First-principles data

According to VASP (PBEsol, Makov-Payne), Al₁₂Ga₃₆N₄₈ containing tin as an impurity has a (+/−) CTL depth of -0.679 eV and an effective Hubbard U of the defect of 1.43 eV.
At the VASP (PBEsol, Makov-Payne) level, Se in strained Al₄₈N₄₈ (ε = +0.9%) shows a (+/−) CTL depth of -0.175 eV and a Franck-Condon ionization energy of 0.538 eV.